DFT results

Zn3CoLa4 (P4/mmm) | r2SCAN meta-GGA | magnetisation: 0.062 T | spin polarisation at Fermi level: -1 %
AuK3S2 (R-3c) | r2SCAN+rVV10 | mean electron mass: 0.57 electron masses
C12H10Li2N4O10 (P2_1/m) | r2SCAN+rVV10 | shear modulus: 14.4 GPa | Young's modulus: 37.3 GPa | Poisson ratio: 0.30 | density: 1.87 g/cm³ | hydrostatic bulk modulus: 25.6 GPa | universal anisotropy index: 7.6
PaK2Cl4F2 (C2/m) | r2SCAN+rVV10 | field gradient Vzz (K): -1.16 ×10²¹ V/m² | field gradient's asymmetry (K): 0.65 | quadrupole coupling size (K): 1.69 MHz | highest NQR line (K): 0.904 MHz | field gradient Vzz (Cl): -3.26 ×10²¹ V/m² | field gradient's asymmetry (Cl): 0.86
CoCrV2 (P4/mmm) | r2SCAN meta-GGA | site moments (V): 0.45 μB | site moments (Cr): -0.97 μB | site moments (Co): 1.26 μB
Al2Fr3H9 (P6_3/mmc) | r2SCAN + SOC | valence spin splitting: 0.00 meV | valence spin splitting coefficient α: 0.00 eV Å | conduction spin splitting: 0.00 meV | conduction spin splitting coefficient α: 0.00 eV Å
SnZn3La4 (R-3m) | r2SCAN meta-GGA | nearest neighbours (La–Zn): 3.12 Å | nearest neighbours (La–Sn): 3.33 Å
Zr2CuS4 (Fd-3m) | r2SCAN meta-GGA | electrons per atom (filled shells, Cu 3d): 9.7 | band centre from the Fermi level (filled shells, Cu 3d): -2.71 eV | electrons per atom (filled shells, Zr 4d): 2.7 | electrons per atom (filled shells, S 3p): 4.7 | band centre from the Fermi level (filled shells, S 3p): -4.43 eV
Sc2GaGe2 (P4/mbm) | r2SCAN meta-GGA | absorption of a small sphere in water (400 to 700 nm): 11 μm²/μm³ | absorption of a small sphere in water (700 to 1350 nm): 4.6 μm²/μm³
Ga2AuMg8 (C2/m) | r2SCAN meta-GGA | interband ε2 (0.5 eV): 71 | interband ε2 (0.75 eV): 42 | interband ε2 (1 eV): 40 | interband ε2 (1.25 eV): 52 | interband ε2 (1.5 eV): 51 | interband ε2 (2 eV): 31
Ca3Ce2HfP6 (C2/m) | r2SCAN shifted to the HSE06 gap | refractive index at long wavelengths: 3.64 | electronic permittivity: 13.3 | refractive index at 589 nm: 4.27 | birefringence at long wavelengths: 0.428 | birefringence at 589 nm: 1.587 | onset of direct absorption at 1 per μm: 1.45 eV
Ga2InMg2 (P4/mbm) | r2SCAN meta-GGA | interband ε2 (3 eV): 7.3 | interband ε2 (5 eV): 2.1
nickel dioxide (P6_3/mmc) | r2SCAN+U+rVV10 | quadrupole coupling size (O): 2.47 MHz | highest NQR line (O): 0.742 MHz
Co2Ti5 (C2/c) | r2SCAN meta-GGA | unscreened plasma energy of free electrons: 1.58 eV | least unscreened plasma energy over polarisations: 1.18 eV | lowest plasmon: 15.73 eV | sunlight absorbed by an opaque piece: 42 % | daylight through a 10 nm film: 18 % | width of hyperbolic range: 0.00 eV
CuHgInTe3 (Cm) | r2SCAN+rVV10 | volume: 31.4 Å³ per atom
CmSbBr6 (C2) | HSE06 hybrid DFT | computed band gap: 3.67 eV
CeZnIn (P63/mmc) | r2SCAN meta-GGA | resistivity times mean free path along worst axis: 52.9 ×10⁻¹⁶ Ω m²
GaZn2Rh4Mg (P4/mmm) | r2SCAN meta-GGA | unscreened plasma energy of free electrons: 6.37 eV | least unscreened plasma energy over polarisations: 6.21 eV | lowest plasmon: 16.00 eV | plasmonic quality −ε1/ε2 at 633 nm: 0.04 | sunlight absorbed by an opaque piece: 38 % | daylight through a 10 nm film: 30 %
CaBa4Sb3O12 (Im-3m) | r2SCAN meta-GGA | shear modulus: 82.2 GPa | Young's modulus: 204 GPa | Poisson ratio: 0.24 | density: 6.43 g/cm³ | hydrostatic bulk modulus: 132 GPa | universal anisotropy index: 0.02
SmPdAs (P63mc) | r2SCAN meta-GGA | elastic constant (C11): 198 GPa | elastic constant (C12): 111 GPa | elastic constant (C13): 66.6 GPa | elastic constant (C33): 120 GPa | elastic constant (C44): 41.4 GPa
Cs3PaPu2Te6 (C2/m) | r2SCAN+rVV10 | volume: 40.9 Å³ per atom
SnAl2Y5 (I4/mcm) | r2SCAN meta-GGA | electrons per atom (filled shells, Sn 5p): 3.3 | band centre from the Fermi level (filled shells, Sn 5p): -2.18 eV
HfZrNi4 (F-43m) | r2SCAN meta-GGA | colour CIELAB (L*): 84 | colour CIELAB (a*): 1 | colour CIELAB (b*): 10 | colour CIELAB (C*): 10
Ba7Ir6O19 (C2/m) | HSE06 hybrid DFT | computed band gap: 1.09 eV
Y4Bi2AsTe (P2/m) | r2SCAN+rVV10 | interband ε2 (0.5 eV): 2.5 | interband ε2 (0.75 eV): 0.88 | interband ε2 (1 eV): 3.1 | interband ε2 (1.25 eV): 6.0 | interband ε2 (1.5 eV): 7.1 | interband ε2 (2 eV): 9.1
UPa2Li3Se6 (C2/m) | r2SCAN meta-GGA | mean Bader basin volume (Li): 4.0 Å³ | mean Bader basin volume (Pa): 22.8 Å³ | mean Bader basin volume (U): 22.0 Å³ | mean Bader basin volume (Se): 34.2 Å³
Cu3LaS3 (R-3) | r2SCAN meta-GGA | band centre from the valence band top (filled shells, S 3p): -4.01 eV
C13H17NO3S3 (P-1) | r2SCAN+rVV10 | mean Bader basin volume (C): 9.3 Å³ | mean Bader basin volume (H): 5.9 Å³ | mean Bader basin volume (O): 16.5 Å³ | mean Bader basin volume (N): 13.3 Å³ | mean Bader basin volume (S): 20.4 Å³
Zn2Ir3Si (Cmmm) | r2SCAN meta-GGA | energy of formation: -0.46 eV per atom
CuCaBa2Sb2F14 (C2/c) | r2SCAN+U | field gradient Vzz (Sb): -19.5 ×10²¹ V/m² | field gradient's asymmetry (Sb): 0.22 | quadrupole coupling size (Sb): 256 MHz | highest NQR line (Sb): 76.1 MHz
Ga4CaLi (P-6m2) | r2SCAN meta-GGA | interband ε2 (3 eV): 25 | interband ε2 (5 eV): 6.0
Y5LaN6 (C2/m) | r2SCAN meta-GGA | volume: 15.3 Å³ per atom